Calculated properties

Compound	System	Method	Remark	Result
LaS/ZnSe(001) contact	-	DFT (r2SCAN)	-	areal energy density of the interface -0.54 J m⁻²
YPt2/ZnO(10-10) contact	-	DFT (r2SCAN)	-	areal energy density of the interface -1.20 J m⁻²
trigonal BaSb2O6(10-12)/eulytite-type Bi4Ge3O12(100) junction	-	r2SCAN+rVV10	-	work of interfacial separation 1.34 J m⁻²; shortest interatomic distance across the interface 1.76 angstrom; dipole potential step across the interface 0.06 eV
C_Si at the TiN(001)/Si(001) interface	1.35×10¹⁴ atoms/cm²	DFT (r2SCAN)	an idealized interface; this method failed its lab check	n-type Schottky barrier height 0.38 eV; Schottky barrier height for holes 0.40 eV
orthorhombic PbZrO3(001) (distorted by relaxation)/hexagonal WN(10-12) junction	-	r2SCAN+rVV10	an idealized interface; this method failed its lab check	clamped-ion interfacial 1/C -0.4 m²/F; excess equivalent oxide thickness Δteq at fixed ionic positions -0.1 angstrom
tetragonal CaMoO4(001)/Ruddlesden-Popper Ba2ZrS4(001) junction	-	r2SCAN+rVV10	-	work of interfacial separation 0.75 J m⁻²; shortest interatomic distance across the interface 2.85 angstrom; dipole potential step across the interface 0.62 eV
Hf3Ge2 on Ge(110)	-	r2SCAN with HSE06 band edges	-	electron Schottky barrier 0.40 eV; hole Schottky barrier 0.25 eV
HfAl3/InGaAs2(001) contact	-	DFT (r2SCAN)	-	areal energy density of the interface 0.82 J m⁻²
orthorhombic SnS(100)/orthorhombic ScAlN2(100) [wurtzite (11-20)] interface	-	r2SCAN+rVV10 with HSE06 band edges	-	valence band offset Ev(SnS) − Ev(ScAlN2) 1.11 eV; conduction band offset Ec(SnS) − Ec(ScAlN2) -1.87 eV
rhombohedral Bi2Se3(0001)/cubic Ge(111) junction	-	r2SCAN+rVV10	-	shortest interatomic distance across the interface 2.54 angstrom
F-43m ZnS(110) on I-42d AgAlS2(110)	-	r2SCAN+rVV10	this method missed its lab check	valence band offset Ev(ZnS) − Ev(AgAlS2) -0.54 eV; conduction band offset Ec(ZnS) − Ec(AgAlS2) -0.35 eV
monoclinic XeF3(010)/hexagonal CdS(10-10) interface	-	r2SCAN+rVV10 with HSE06 band edges	-	valence band offset Ev(XeF3) − Ev(CdS) -2.68 eV; conduction band offset Ec(XeF3) − Ec(CdS) -0.64 eV
tetragonal Ba2PbO4(001)/cubic K2SnCl6(100) junction	-	r2SCAN+rVV10	-	work of interfacial separation 0.33 J m⁻²; shortest interatomic distance across the interface 2.51 angstrom; dipole potential step across the interface 0.31 eV
crystalline V3Pb gate electrode on a-Al2O3, interfacial oxygen 2 nm⁻²	-	DFT (r2SCAN)	a learned potential made the glass; this method failed its lab check	effective gate work function φm,eff 3.902 eV
CoAl(110) on N-ended TaN(0001) (tungsten carbide structure)	-	r2SCAN+rVV10	-	work of separation (WoS) 4.22 J m⁻²; work of adhesion Wad (at most 2γ_metal) 4.22 J m⁻²; Young contact angle θY 55 degrees; metal–substrate distance 1.32 angstrom
interface of β-Ga1.25Al0.75O3 with β-Al1.25In0.25Ga0.5O3 (substrate: β-Al1.25In0.25Ga0.5O3(001))	-	a dielectric-dependent hybrid + SOC	this method failed a lab check: barrier for holes	valence band offset Ev(β-Ga1.25Al0.75O3) − Ev(β-Al1.25In0.25Ga0.5O3) 0.146 eV
β-gallia-structured Ga2O3(100) covered by Ti(0001)	-	r2SCAN+rVV10	the interface didn't stay intact; this method failed its lab check	work of separation (WoS) 3.42 J m⁻²; work of adhesion Wad (at most 2γ_metal) 3.42 J m⁻²; Young contact angle θY 65 degrees
largely disordered MoTl gate electrode on a-ZrO2, interfacial oxygen 2 nm⁻²	-	DFT (r2SCAN)	a learned potential made the glass; this method failed its lab check	effective gate work function φm,eff 4.237 eV
crystalline WYN2 gate electrode on a-ZrO2, interfacial oxygen 7 nm⁻²	-	DFT (r2SCAN)	a learned potential made the glass	work function of the separated electrode 3.869 eV
In0.5625Al0.4375Sb/InAs0.3125Sb0.6875 on InAs0.3125Sb0.6875(001)	-	HSE06 + SOC	a layer has next to no gap	conduction band offset Ec(InAs0.3125Sb0.6875) − Ec(In0.5625Al0.4375Sb) -0.842 eV; valence band offset Ev(In0.5625Al0.4375Sb) − Ev(InAs0.3125Sb0.6875) -0.069 eV; calculated band gap of In0.5625Al0.4375Sb 0.849 eV; calculated band gap of InAs0.3125Sb0.6875 -0.062 eV
interface of BaTi0.5Hf0.5O3 with Ba0.5Sr0.5Zr0.5Sn0.5O3 (substrate: BaTi0.5Hf0.5O3(001))	-	a dielectric-dependent hybrid + SOC	this method failed a lab check: barrier for electrons	conduction band offset Ec(Ba0.5Sr0.5Zr0.5Sn0.5O3) − Ec(BaHf0.5Ti0.5O3) 1.907 eV
C49-structured TiSi2(010) covered by In(101)	-	r2SCAN+rVV10	-	work of separation (WoS) 1.54 J m⁻²; work of adhesion Wad (at most 2γ_metal) 1.03 J m⁻²; Young contact angle θY 0 degrees; metal–substrate distance 2.07 angstrom
interface of Al0.625Ga0.375As0.1875Sb0.8125 with GaSb0.8125As0.1875 (substrate: InP0.625Sb0.375(001))	-	HSE06 + SOC	-	conduction band offset Ec(GaAs0.1875Sb0.8125) − Ec(Al0.625Ga0.375As0.1875Sb0.8125) -0.625 eV; valence band offset Ev(Al0.625Ga0.375As0.1875Sb0.8125) − Ev(GaAs0.1875Sb0.8125) -0.313 eV; calculated band gap of Al0.625Ga0.375As0.1875Sb0.8125 1.272 eV; calculated band gap of GaSb0.8125As0.1875 0.334 eV
palmierite-type Ba3V2O8(01-12)/rhombohedral Ba2NF(10-14) junction	-	r2SCAN+rVV10	-	work of interfacial separation 0.68 J m⁻²; shortest interatomic distance across the interface 2.44 angstrom; dipole potential step across the interface -0.21 eV